Computed values

1. amorphous InGaZnO4, In atom (with a share of the trapped electrons; neighbours O at 2.17, 2.20, 2.22 and 2.25 Å; nearest metal In at 2.84 Å; 2.03 Å from the defect) at an O vacancy (charge 0; the missing O was bonded to 2 In, 1 Ga and 1 Zn; nearest metals In at 2.0 Å, In at 2.1 Å, Ga at 2.4 Å, Zn at 2.4 Å and In at 3.2 Å): LAK on r²SCAN geometries (remark: such values missed their lab check, which had only other elements; a learned potential made the glass; the sign means little, as η is near 1) quadrupole coupling C_Q of ¹¹⁵In -211 MHz, field-gradient asymmetry η 0.93
2. amorphous 3:1:2 indium-gallium-zinc oxide, In atom (bonded to 6 O; 3.96 Å from the defect) at an O vacancy (charge 0; the missing O was bonded to 2 In and 1 Ga; nearest metals In at 1.7 Å, In at 1.9 Å, Ga at 2.3 Å, In at 3.3 Å and In at 3.7 Å): HSE06 on r²SCAN geometries (remark: such values missed their lab check, which had only other elements; a learned potential made the glass; it may ionize in a larger cell) quadrupole coupling C_Q of ¹¹⁵In -209 MHz
3. amorphous In-Ga-Zn oxide (In:Ga:Zn = 4:2:3), In atom (bonded to 6 O at 2.15 to 2.27 Å), defect-free, quenched sample 1: LAK on r²SCAN geometries (remark: such values missed their lab check, which had only other elements; a learned potential made the glass) quadrupole coupling C_Q of ¹¹⁵In -132 MHz
4. amorphous 2:1:1 indium-gallium-zinc oxide, In atom (with a share of the trapped electrons; neighbours O at 2.11, 2.20, 2.23, 2.37 and 2.41 Å; nearest metal Ga at 2.87 Å; 1.83 Å from the defect) at an O vacancy (charge 0; the missing O was bonded to 1 In, 1 Ga and 1 Zn; nearest metals Ga at 1.4 Å, In at 1.8 Å, Zn at 2.0 Å, In at 3.6 Å and In at 3.8 Å): HSE06 on r²SCAN geometries (remark: such values missed their lab check, which had only other elements; a learned potential made the glass; the sign means little, as η is near 1) quadrupole coupling C_Q of ¹¹⁵In 150 MHz, field-gradient asymmetry η 0.93
5. amorphous 4:1:1 indium-gallium-zinc oxide, In atom (bonded to 5 O at 2.06 to 2.29 Å), undefected host, quenched structure no. 2: LAK on r²SCAN geometries (remark: such values missed their lab check, which had only other elements; a learned potential made the glass; the sign means little, as η is near 1) quadrupole coupling C_Q of ¹¹⁵In -129 MHz
6. amorphous 2:2:1 indium-gallium-zinc oxide, In atom (bonded to 6 O; 3.65 Å from the defect) at interstitial H (charge -1; as a hydroxyl; nearest metals In at 2.6 Å, In at 2.6 Å, In at 2.7 Å, Ga at 2.8 Å and In at 2.8 Å): DFT-r2SCAN (remark: such values missed their lab check, which had only other elements; a learned potential made the glass; it may ionize in a larger cell; metals trap two of the electrons, and in HSE06 such forms are almost never as stable as charge +1) quadrupole coupling C_Q of ¹¹⁵In 207 MHz, field-gradient asymmetry η 0.77
7. amorphous 3:1:1 indium-gallium-zinc oxide, In atom (bonded to 6 O at 2.15 to 2.40 Å), undefected host, quenched structure no. 1: r²SCAN with semicore states (remark: such values missed their lab check, which had only other elements; a learned potential made the glass) quadrupole coupling C_Q of ¹¹⁵In 174 MHz
8. amorphous In-Zn-O with In:Zn = 5:1, In atom (bonded to 5 O; 3.24 Å from the defect) at an O vacancy (charge +2; the missing O was bonded to 2 In and 1 Zn; nearest metals In at 1.9 Å, Zn at 2.0 Å, In at 2.2 Å, In at 3.0 Å and In at 3.2 Å): HSE06 on r²SCAN geometries (remark: such values missed their lab check, which had only other elements; a learned potential made the glass; the structure isn't a minimum in HSE06) quadrupole coupling C_Q of ¹¹⁵In 214 MHz
9. amorphous In-Ga oxide (In:Ga = 1:1), In atom (bonded to 4 O; to 6 O without the defect; 3.62 Å from the defect) at interstitial H (charge -1; as a hydroxyl; nearest metals Ga at 2.4 Å, In at 2.6 Å, In at 2.7 Å, Ga at 2.8 Å and Ga at 2.9 Å): HSE06 on r²SCAN geometries (remark: such values missed their lab check, which had only other elements; a learned potential made the glass; the structure isn't a minimum in HSE06; metals trap two of the electrons, and in HSE06 such forms are almost never as stable as charge +1; includes a lasting rearrangement of the glass) quadrupole coupling C_Q of ¹¹⁵In -245 MHz
10. amorphous In-Ga-O with In:Ga = 3:1, In atom (bonded to 5 O; 3.20 Å from the defect) at an O vacancy holding one H (charge +1; as H on metal; the missing O was bonded to 4 In; nearest metals In at 2.0 Å, In at 2.4 Å, In at 2.5 Å, In at 2.6 Å and In at 3.2 Å): HSE06 on r²SCAN geometries (remark: such values missed their lab check, which had only other elements; a learned potential made the glass) quadrupole coupling C_Q of ¹¹⁵In 199 MHz
11. amorphous In-Zn oxide (In:Zn = 1:1), In atom (bonded to 6 O at 2.14 to 2.28 Å), defect-free, quenched sample 4: DFT-r2SCAN (remark: such values missed their lab check, which had only other elements; a learned potential made the glass) quadrupole coupling C_Q of ¹¹⁵In 128 MHz, field-gradient asymmetry η 0.52
12. a-In2O3, In atom (bonded to 5 O; to 6 O without the defect; 3.41 Å from the defect) at interstitial H (charge -1; as a hydroxyl; nearest metals In at 2.7 Å, In at 2.9 Å, In at 2.9 Å, In at 3.0 Å and In at 3.2 Å): LAK on r²SCAN geometries (remark: such values missed their lab check, which had only other elements; a learned potential made the glass; the structure isn't a minimum in HSE06; it may ionize in a larger cell; metals trap two of the electrons, and in HSE06 such forms are almost never as stable as charge +1; includes a lasting rearrangement of the glass) quadrupole coupling C_Q of ¹¹⁵In 222 MHz
13. amorphous In-Ga-Zn oxide (In:Ga:Zn = 1:1:2), In atom (bonded to 4 O; 3.81 Å from the defect) at an O vacancy (charge 0; the missing O was bonded to 2 Ga and 1 Zn; nearest metals Ga at 1.6 Å, Ga at 1.6 Å, Zn at 2.4 Å, Zn at 3.2 Å and Zn at 3.6 Å): LAK on r²SCAN geometries (remark: such values missed their lab check, which had only other elements; a learned potential made the glass) quadrupole coupling C_Q of ¹¹⁵In -180 MHz
14. amorphous 3:2:1 indium-gallium-zinc oxide, In atom (bonded to 5 O; 3.74 Å from the defect) at an O vacancy (charge +2; the missing O was bonded to 2 In and 1 Ga; nearest metals In at 2.0 Å, In at 2.4 Å, Ga at 2.6 Å, Ga at 3.0 Å and Ga at 3.4 Å): LAK on r²SCAN geometries (remark: such values missed their lab check, which had only other elements; a learned potential made the glass; the sign means little, as η is near 1) quadrupole coupling C_Q of ¹¹⁵In -149 MHz
15. amorphous 1:3:6 indium-gallium-zinc oxide, In atom (bonded to 6 O; 3.78 Å from the defect) at an O vacancy (charge 0; the missing O was bonded to 1 Ga and 3 Zn; nearest metals Zn at 1.5 Å, Zn at 1.6 Å, Zn at 1.9 Å, Ga at 2.6 Å and Zn at 3.1 Å): DFT-r2SCAN (remark: such values missed their lab check, which had only other elements; a learned potential made the glass; includes a lasting rearrangement of the glass) quadrupole coupling C_Q of ¹¹⁵In -127 MHz, field-gradient asymmetry η 0.18
16. amorphous In-Zn-O with In:Zn = 2:1, In atom (bonded to 5 O; 2.84 Å from the defect) at an O vacancy (charge 0; the missing O was bonded to 3 In; nearest metals In at 1.7 Å, In at 1.8 Å, In at 2.8 Å, In at 3.3 Å and In at 3.7 Å): LAK on r²SCAN geometries (remark: such values missed their lab check, which had only other elements; a learned potential made the glass) quadrupole coupling C_Q of ¹¹⁵In 327 MHz
17. amorphous 5:1:6 indium-gallium-zinc oxide, In atom (bonded to 4 O; 3.24 Å from the defect) at interstitial H (charge +1; as a hydroxyl; nearest metals Zn at 2.6 Å, In at 2.7 Å, In at 2.7 Å, In at 2.9 Å and Zn at 2.9 Å): DFT-r2SCAN (remark: such values missed their lab check, which had only other elements; a learned potential made the glass) quadrupole coupling C_Q of ¹¹⁵In 289 MHz, field-gradient asymmetry η 0.74